clean Ir(111), band of the skeletal bend at C bonded to Co, Ir and O (mixed with the skeletal bend at Co bonded to six C and three Ir; skeletal bend at Ir bonded to C, Co and 9 Ir; the 2nd highest in wavenumber of 3 such; one mode per cell) at the reacting site after the step CoCp(CO)2 → Co(C5H5)(CO)* + CO*, cell area 1.0 nm²; rev-vdW-DF2 (remark: such values missed their lab check in r2SCAN+rVV10; the product may have lower forms); harmonic frequency 440 cm^-1
bare Ru(0001), band of the bend of CH bonded to two C and two Ru (mixed with the bend of CH bonded to two C and Ru; skeletal bend at CH bonded to two C and two Ru; the lower in wavenumber of 2 such; one mode per cell) at the reacting site before the step C5H5* → C5H4* + H* (earlier: Cp is adsorbed alone), 1.0 nm² cell; PBEsol (remark: such values missed their lab check in r2SCAN+rVV10); harmonic frequency 758 cm^-1